Simulation summary

According to r2SCAN+rVV10, Cl$_8$Pb$_2$PuRb (Pmmm) has a hole mass along the a-axis of 3.3 m₀.

At the r2SCAN+U level, F$_6$LiMoPb (P$\bar{3}$1c) shows a m$_h$ (∥ ab) of 3.7 m₀ and a hole eff. mass (c direction) of 1.9 m₀.

According to r2SCAN+rVV10, Ca$_2$Se$_3$Sn (P$\bar{3}$m1) has a m$_h$ (∥ ab) of 0.66 m₀ and a hole eff. mass (c direction) of 0.28 m₀.

At the r2SCAN+rVV10 level, C$_{10}$H$_{10}$N$_2$ (Fdd2) shows a hole eff. mass (c direction) of 0.62 m₀.

At the r2SCAN level, MgCdGe2P4 (I-4) shows a m$_h$ (∥ ab) of 0.58 m₀ and a hole eff. mass (c direction) of 0.39 m₀.

According to r2SCAN, F$_6$Rb$_2$Sn (P$\bar{3}$m1) has a m$_h$ (∥ ab) of 19 m₀ and a hole eff. mass (c direction) of 18 m₀.

At the r2SCAN+U level, CoF$_6$SnZn (P312) shows a m$_h$ (∥ ab) of 1.6 m₀ and a hole eff. mass (c direction) of 1.7 m₀.

At the r2SCAN+rVV10 level, C$_7$H$_{11}$NO$_3$S (Cc) shows a hole effective mass m$_h$* at 4° from [001] of 3.0 m₀ and a m$_h$ at 4° to the (100) plane normal of 5.9 m₀.

According to r2SCAN+rVV10, ordered SnTe$_{0.5}$S$_{0.5}$ (Pmc2$_1$) has a hole mass along the a-axis of 0.12 m₀, a m$_h$* along b of 0.32 m₀ and a hole eff. mass (c direction) of 0.54 m₀.

At the r2SCAN+U level, BaCa2CoF8 (P2/m) shows a m$_h$* along b of 14 m₀.

At the r2SCAN+U+rVV10 level, BrFeO$_3$Sr$_2$ (P4/nmm) shows a m$_h$ (∥ ab) of 0.83 m₀.

According to r2SCAN, HO$_8$Rb$_3$Se$_2$ (C2/c) has a hole effective mass m$_h$* at 2° from [001] of 5.9 m₀ and a m$_h$* along b of 7.1 m₀.

At the r2SCAN+rVV10 level, ZnBeTe2 (Pmn21) shows a hole mass along the a-axis of 0.19 m₀, a hole eff. mass (c direction) of 0.57 m₀ and a m$_h$* along b of 6.1 m₀.

At the r2SCAN+rVV10 level, BiMgPSr$_2$ (Cmc2$_1$) shows a hole mass along the a-axis of 0.18 m₀, a m$_h$* along b of 0.64 m₀ and a hole eff. mass (c direction) of 1.1 m₀.

According to r2SCAN+rVV10, Tl3PaV2Se6 (C2/m) has a hole effective mass perpendicular to the ab plane of 5.2 m₀, a m$_h$* along b of 8.5 m₀ and a hole mass along the a-axis of 18 m₀.

According to r2SCAN, Pb2B5O9I (Pnn2) has a m$_h$* along b of 0.60 m₀, a hole eff. mass (c direction) of 9.7 m₀ and a hole mass along the a-axis of 14 m₀.